Computed values

With r2SCAN+rVV10, we obtain for monoclinic C10H18BrNO4S (space group P2_1) an E_above_hull of 155 meV atom⁻¹, a cohesive energy (E_coh) of 4.37 eV atom⁻¹ and a ρ_calc of 1.75 g/cm3.